Calculated properties

Q: What does LDA on r2SCAN+rVV10 geometries give for a freestanding rutile-type TiO2 (P42/mnm) nanosheet with (110) faces and a thickness of 6 cation layers (2×1 cell, bare, doped with 1 Y for Ti and 1 interstitial H per 38 Å² cell, dopants in the outermost cation layer) (remark: the same calculation in r2SCAN+rVV10 missed its lab check)?
A: The dopant segregation energy E_seg referenced to the film's middle layers (negative when segregation is favoured) is -0.668 eV per Y.

Q: What does PBEsol on r2SCAN+rVV10 geometries give for an unsupported 6-cation-layer HfO2 (-111) slab cleaved from the monoclinic P21/c phase (with 2 H2O taken up on each face, doped with 2 Y for Hf and 1 O vacancy per 44 Å² cell, dopants in the outermost cation layer) (remark: the same calculation in r2SCAN+rVV10 missed its lab check; includes a lasting rearrangement of the host)?
A: The dopant segregation energy E_seg referenced to the film's middle layers (negative when segregation is favoured) is -0.864 eV per Y.

Task: estimate the LDA on r2SCAN+rVV10 geometries result for a free-standing (111) film of 6 cation layers cut from polar orthorhombic (Pca21) Hf0.5Zr0.5O2 (polar axis c, Hf and Zr in alternate planes, with 1 × (OH⁻ added on the positive face and H⁺ added on the negative face), doped with 2 Y for Hf and 1 O vacancy per 45 Å² cell, dopants in the outermost cation layer at the polarization's positive face) (remark: the same calculation in r2SCAN+rVV10 missed its lab check; includes a lasting rearrangement of the host; the doped film is only metastable with the dopants in the middle).
Answer: dopant segregation energy E_seg referenced to the film's middle layers (negative when segregation is favoured) -1.115 eV per Y

Q: What does one-shot HSE06 on r2SCAN+rVV10 orbitals and geometries give for a free-standing (111) slab of polar orthorhombic (Pca21) ZrO2 with 6 cation layers (polar axis c, 1×2 cell, with 2 × (OH⁻ added on the positive face and H⁺ added on the negative face), doped with 2 Y for Zr and 1 O vacancy per 92 Å² cell, dopants in the outermost cation layer at the polarization's positive face) (remark: the same calculation in r2SCAN+rVV10 missed its lab check)?
A: The dopant segregation energy E_seg referenced to the film's middle layers (negative when segregation is favoured) is -1.548 eV per Y.